Simulation summary

a mean-field microkinetic model on r²SCAN+rVV10//rev-vdW-DF2 (worse than guessing on published processes) run on thermally activated (plasma-free) ALD of Ni₂Al₃ on Ni₂Al₃(101̄1) with Al termination, exposures in the order Ni(CH₂CHCH₂)₂, Al(CH₃)₂Cl, H₂, doses: 10 Pa for 2 s then 100 Pa for 10 s then 100 Pa for 10 s, with 5 s purges (remark: this model missed its lab check; growth from the precursor alone may be false; the precursor already loosens a ligand as it lands; the model has no sink for the precursor's carbon, so any that stays limits growth; growth, off the film's composition, with solid C favoured; the co-reactant alone keeps depositing its own metal) finished: net Al GPC at 300 °C = 3.5 atoms/nm², net Ni GPC at 300 °C = 0.27 atoms/nm²
a mean-field microkinetic model on optB88-vdW//rev-vdW-DF2 (worse than guessing on published processes) run on thermal atomic layer deposition of TiAl on the Al-terminated (110) surface of γ-TiAl with a Ti(CH₃)Cl₃/AlI₃/H₂ pulse sequence, doses: 10 Pa for 2 s then 100 Pa for 10 s then 100 Pa for 10 s, with 5 s purges (remark: this model missed its lab check; growth from the precursor alone may be false; the model has no sink for the precursor's carbon, so any that stays limits growth; saturation is unsure, as dense layers rebuild the surface; no growth of TiAl, with solid TiC favoured; that may be false, as this functional puts deposition too far uphill) finished: net Al GPC at 100 °C = -0.0059 atoms/nm², net Ti GPC at 100 °C = -0.0054 atoms/nm²